First-principles data

phonons at Γ and the response to a field (r2SCAN+rVV10) predicts that ordered Mg0.5Cd0.5Se0.5S0.5 (P3m1) has a zero-frequency dielectric constant ε(0) given to AMSET of 7.8 and an effective polar optical phonon energy of 36 meV.
phonons at Γ and the response to a field (r2SCAN+rVV10) gives Si2TeS2 (Cc) a zero-frequency dielectric constant ε(0) given to AMSET of 8.5 and an effective polar optical phonon energy of 35 meV.